At the HSE06-D3(BJ)//r2SCAN+rVV10 level, the reaction benzotriazole → C6H4N3* + H* (by N-H scission, opening one of the surface's Si-O bonds) on OH-terminated amorphous SiO2 (4.1 OH nm⁻²) (surface cell area 1.45 nm²) (remark: r2SCAN+rVV10 missed its lab check on barriers; one patch of a glass that a learned potential made; the slab has a lower form) shows an activation barrier (from the adsorbed state) of 2.02 eV and a transition-state energy (relative to the separated reactants) of 0.47 eV.